Crystal, Space group, System, Theory, Remark, Result
AlY2, Pnma, "r2SCAN structure, axes b < a < c", HSE06 + Boltzmann transport with a constant mean free path, the same calculation in r2SCAN missed its lab check, "low-field ordinary Hall constant at 295 K for a field applied along the a direction (positive if hole-like) 0.735 ×10⁻¹⁰ m³/C; normal Hall coefficient at 295 K (low field along b, negative for n-type conduction) 4.86 ×10⁻¹⁰ m³/C; normal Hall coefficient at 295 K in a weak magnetic field parallel to c (negative for n-type conduction) -9.14 ×10⁻¹⁰ m³/C; directionally averaged low-field Hall coefficient R_0 at T = 295 K -1.18 ×10⁻¹⁰ m³/C"
CuSe2, Pa-3, r2SCAN structure, LAK + Boltzmann transport with a constant relaxation time, the same calculation in r2SCAN missed its lab check on Hall coefficients for a constant mean free path, "normal Hall coefficient at 295 K (low field, negative for n-type conduction) 3.62 ×10⁻¹⁰ m³/C"